Computed values

crystal & space group & system & functional & remark & surface energy γ [J/m^2] \\
\hline
D019 Ti$_{3}$Al(10-10) surface & - & 14.8 Å thick & r²SCAN & - & 2.24 \\
Na$_{5}$GaGe$_{2}$(100) surface & P2$_{1}$/m, monoclinic & 11.1 Å thick & r²SCAN & - & 0.38 \\
AuCu$_{2}$(110) surface & I4/mmm, tetragonal & 10.8 Å thick & HISS+SOC & doubtful: it includes the strain energy of another functional's geometry & 1.15 \\
NbMoRuC & P-6m2 & (11-20) surface, 4.5 Å film & r²SCAN+D3(BJ)-ATM & - & 2.97 \\
Rh$_{2}$Pd$_{7}$(10-10) surface & P-31m, trigonal & 8.2 Å thick & PET-MAD-S 1.6 (machine-learned potential) & - & 2.07 \\
Ca3Ni2Sn4 & C2/m & (010) surface, 6.8 Å film & r²SCAN & doubtful: the cell's symmetry or starting geometry may have kept it from a lower structure & 0.94 \\
In3Al2P5 & Cm & (010) surface, 4.0 Å film & GGA-PBEsol & - & 0.66 \\
Cs2Cd2OSe2 & C2/m & (010) surface, 10.8 Å film & SevenNet-0+D3(BJ) (machine-learned potential) & - & 0.40 \\
ordered GaAs$_{0.5}$Sb$_{0.5}$(100) surface & Pmn2$_{1}$, orthorhombic & 10.4 Å thick & SevenNet-l3i5+D3(BJ) (machine-learned potential) & - & 0.71 \\
SiN2 & Pa-3 & (110) surface, 4.7 Å film & DFT-LDA & doubtful: it includes the strain energy of another functional's geometry & 4.96 \\
NbRhNi(010) surface & Amm2, orthorhombic & 5.4 Å thick & r²SCAN & doubtful: the cell's symmetry or starting geometry may have kept it from a lower structure & 2.73 \\
LiPdH(110) surface & P4/mmm, tetragonal & 9.7 Å thick & HSE & doubtful: it includes the strain energy of another functional's geometry & 0.84 \\